At the CCSD(T)//ωB97X-D3(BJ) level, the gas-phase dissociative electron attachment e⁻ + TeO2F2 → TeO2F + F⁻ (remark: not checked against measurements) shows a thermodynamic energy threshold E<sub>thr</sub> at 0 K of 0.36 eV. At the CCSD(T)//ωB97X-D3(BJ) level, F⁻ formation from gaseous CF<sub>2</sub>ICF<sub>2</sub>I by electron-induced ion-pair dissociation, leaving CF<sub>2</sub>ICFI⁺ (parent molecule: tetrafluoro-1,2-diiodoethane) (remark: not checked against measurements) shows a thermodynamic energy threshold E<sub>thr</sub> at 0 K of 9.56 eV. At the B2GP-PLYP-D3(BJ)//ωB97X-D3(BJ) level, electron-impact ion-pair formation from gas-phase PtCl(CO) producing PtCl⁻ and CO⁺ (remark: not checked against measurements) shows a thermodynamic energy threshold E<sub>thr</sub> at 0 K of 14.42 eV. At the CCSD(T)//ωB97X-D3(BJ) level, the gas-phase dissociative electron attachment e⁻ + ZnF → Zn + F⁻ (remark: not checked against measurements) shows a thermodynamic energy threshold E<sub>thr</sub> at 0 K of -0.40 eV.